Crystal & Space group & Method & G [GPa] & Modulus of elasticity [GPa] & experimental value \\
\hline
orthorhombic MnCoSi & Pnma & DFT-r2SCAN & 93 & 236 & - \\
zirconium monotelluride & P-6m2 & DFT-r2SCAN & 59 & 147 & - \\
Sc3MgN & Pm-3m & DFT-r2SCAN & 63 & 155 & - \\
CaWN3 & C2/m & DFT-r2SCAN & 43 & 116 & - \\
Ba6BiP3 & P21/m & r²SCAN+rVV10 & 12 & 31 & - \\
La9In3O2 & P-3m1 & DFT-r2SCAN & 27 & 70 & - \\
SrGeSe2 & Pnma & r²SCAN+rVV10 & 14 & 36 & - \\
ordered Cu3Ta0.5Nb0.5Te4 & P-4m2 & DFT-r2SCAN & 23 & 57 & - \\
CaPtGa4 & Cmcm & DFT-r2SCAN & 40 & 104 & - \\
forsterite (Mg2SiO4) & Pnma & DFT-r2SCAN & 84 & 208 & shear modulus = 81 GPa (α (olivine), 300 K), Young's modulus = 201.39 GPa (forsterite) \\
Rb2LaNb2O7Cl & P4/mmm & DFT-r2SCAN & 31 & 80 & - \\
Cd3Te2S & P3m1 & DFT-r2SCAN & 15 & 40 & - \\
InAl2N3 & Cmc21 & DFT-r2SCAN & 104 & 262 & - \\
Pt2Si & I4/mmm & DFT-r2SCAN & 75 & 203 & - \\
Zn2AsI & I-42d & r²SCAN+rVV10 & 19 & 50 & - \\
AlSiP & R3m & DFT-r2SCAN & 55 & 138 & - \\
Sr3PdBi2 & Pnma & DFT-r2SCAN & 21 & 52 & - \\
6R-calcium disilicide & - & DFT-r2SCAN & 44 & 108 & - \\
Ti3Ni2Zn3 & P-62m & DFT-r2SCAN & 57 & 150 & - \\
Ti6AlGe & P-6m2 & DFT-r2SCAN & 39 & 105 & - \\
CuCdGaS3 & C2221 & DFT-r2SCAN & 28 & 75 & - \\
ZrCuGe2 & P4/nmm & DFT-r2SCAN & 79 & 196 & - \\
magnesium zirconate & R-3 & DFT-r2SCAN & 77 & 198 & - \\
Ba3MgTaNbO9 & P3m1 & DFT-r2SCAN & 89 & 221 & - \\